Simulation summary

WC gives the (11-20) surface of LaNiSb in P63/mmc (4.4 Å film) an E_vac − E_CBM of 3.49 eV.